Within SevenNet-0 (machine-learned potential), Au₄InPd₇ (P4̄3m) is found to have a formation energy per atom of 0.19 eV/atom.

Cu₂ZnSiS₄ (Pmn2₁) (+1.5% uniaxial strain along [001]) was studied in HSE, where its theoretical energy gap equals 2.68 eV. Experimentally, unstrained Cu2ZnSiS4 (orthorhombic, wurtzite-derived, Pmn21) has a band gap of 2.94 eV.

Within PBEsol+SOC, VS₂ (R3m) is found to have a total magnetic moment per atom of 0.26 Bohr magnetons per atom.

TaCoGe (P4/nmm) (+1.5% uniaxial strain along [001], other dimensions held) was studied in r2SCAN+SOC, where its density of states within about 0.2 eV of the Fermi energy equals 0.381 states/eV per atom, its E_strained − E_unstrained equals 3.941 meV/atom and its applied uniaxial stress (σ > 0 for tension) equals 5.857 GPa.

NiPtSi4 (P4/mmm) was studied in r²SCAN, where its density of states within about 0.4 eV of the Fermi energy equals 0.257 states/eV per atom and its mixing energy relative to NiSi₂ and PtSi₂ in the Fm3̄m structure equals 29.45 meV/atom.

Within r²SCAN, bixbyite In₂O₃ (Ia3̄) (-1.5% biaxial strain in the (111) plane) is found to have a length of lattice vector a of 10.11 Å, a crystallographic density Dx of 7.147 g/cm^3, a mean nearest-neighbour distance of 2.125 Å, a d_min(O–first shell) of 2.106 Å, a longest O bond length in the first coordination shell of 2.260 Å and a strain perpendicular to the (111) plane of 1.506 %. When unstrained In2O3 (bcc, Ia-3) is measured, the density is 7.18 g/cm³. When unstrained In2O3 (cubic, Ia-3) is measured, a = 10.14 Å.

PdAuPtSn2 (P3m1) was studied in DFT-LDA, where its volume per atom equals 19.0 A^3/atom.

Within HSE, MgPb₂SnSe₄ (C2/m) is found to have a length of lattice vector a of 14.05 Å, a cell length b of 4.209 Å, a cell parameter along the c axis of 7.337 Å, a crystallographic density Dx of 6.790 g/cm^3, a mean nearest-neighbour distance of 2.873 Å and a conventional-cell β of 100.3 deg.

ordered HgSe₀.₅Te₀.₅ (R3m) was studied in r2SCAN+rVV10 (remark: doubtful), where its volume per atom equals 25.9 A^3/atom.

ScB₃N₄ (P4̄m2) (on the lattice of AlB3N4) was studied in GFN1-xTB (tight binding) (remark: without LO-TO splitting), where its highest optical phonon frequency at Γ equals 1022 1/cm.

Within GGA-PBEsol, Ga₂AlN₃ (P3̄m1) is found to have a crystallographic density Dx of 6.383 g/cm^3, a mean nearest-neighbour distance of 2.072 Å, a length of lattice vector a of 2.945 Å, a cell parameter along the c axis of 7.218 Å and an avg. NN distance at the Ga site (6 neighbors) of 2.101 Å.

Within rSCAN, Rb₂ZnCl₄ (I4/mmm) (remark: doubtful: it includes the strain energy of another functional's geometry) is found to have a formation energy per atom of -1.86 eV/atom.